Calculated properties

TiCd in P4/nmm, on the lattice of TiAg; WC; density of states within about 0.2 eV of the Fermi level 0.784 states/eV per atom
fluorite-type nickel disilicide, -1% uniaxial strain along [001]; PBEsol; density of states within about 0.2 eV of the Fermi level 0.296 states/eV per atom; mean Fermi velocity 6.548 10⁵ m/s; energy relative to the unstrained cell 0.236 meV/atom; uniaxial stress, positive in tension -0.816 GPa
Ir3Cu3Al2 in R-3m, rhombohedral; PBE; density of states within about 0.2 eV of the Fermi level 0.664 states/eV per atom
TaNbC2 in P4/mmm; LDA; density of states within about 0.2 eV of the Fermi level 0.341 states/eV per atom; mean Fermi velocity 8.401 10⁵ m/s
HfCo2 in Fd-3m, cubic; PBE; density of states within about 0.2 eV of the Fermi level 1.444 states/eV per atom
B2 MgAu in Pm-3m, cubic, +1.5% biaxial strain in the (111) plane; PBE; density of states within about 0.2 eV of the Fermi level 0.291 states/eV per atom; mean Fermi velocity 13.28 10⁵ m/s; energy relative to the unstrained cell 3.912 meV/atom; mean in-plane stress, positive in tension 2.333 GPa
InAlTe2 in R-3m, rhombohedral; PW91; density of states within about 0.2 eV of the Fermi level 0.179 states/eV per atom; mean Fermi velocity 6.869 10⁵ m/s
Ru4Co in R-3m, +2.4% biaxial strain in the (0001) plane; PBE; density of states within about 0.2 eV of the Fermi level 1.345 states/eV per atom; spin polarisation near the Fermi level -9.10 %; largest spin moment on one atom 1.591 μB; energy relative to the unstrained cell 28.19 meV/atom; mean in-plane stress, positive in tension 13.24 GPa
CsN2 in I4/mmm, tetragonal; PBEsol+D3(BJ); density of states within about 0.2 eV of the Fermi level 0.590 states/eV per atom; mean Fermi velocity 4.024 10⁵ m/s
rock-salt lanthanum monoarsenide in Fm-3m, cubic, -1.2% biaxial strain in the (001) plane; PBE+D3(BJ) (remark: doubtful); density of states within about 0.2 eV of the Fermi level 0.123 states/eV per atom
Ag3SeS2 in P4/mmm, tetragonal; r2SCAN; density of states within about 0.2 eV of the Fermi level 0.559 states/eV per atom
Mn6GaSn in P-6m2; LDA; density of states within about 0.2 eV of the Fermi level 1.495 states/eV per atom; spin polarisation near the Fermi level 60.79 %; largest spin moment on one atom 1.215 μB